| Compound | Space group | Theory | Remark | Mixing energy relative to BaSnO₃ and SrSnO₃ in the Pm3̄m structure [meV/atom] |
|---|---|---|---|---|
| trigonal Ba₂SrSn₃O₉ (barium strontium tin oxide) | P3̄m1 | PBE+D3(BJ) | - | 2.155 |
| cubic BaSr₃Sn₄O₁₂ (barium strontium tin oxide) | Im3̄m | SevenNet-l3i5 (machine-learned potential) | doubtful: the cell and its end members may not have kept one structure | 0.682 |
| trigonal BaSr₂Sn₃O₉ (barium strontium tin oxide) | P3̄m1 | DFT-PBE | doubtful: the cell and its end members may not have kept one structure | 1.499 |